BiSbI6 (R3, #146), two-dimensional structure, 3L
functional: PBE+D3(BJ)
electron affinity χ: 3.93 eV

HfTiC2 (R-3m, #166), (11-20) facet, 9.6 Å thick
functional: GGA-PBE
surface energy per unit area: 3.45 J/m^2

K2BiAsSnS6 (P3, #143)
functional: MACE-MPA-0 (machine-learned potential)
E_form: -0.62 eV atom⁻¹

θ-Al2Cu (I4/mcm), (100) surface, 9.1 Å film
functional: GGA-PBE
remark: doubtful
density of states within about 0.2 eV of the Fermi energy: 0.396 states/eV per atom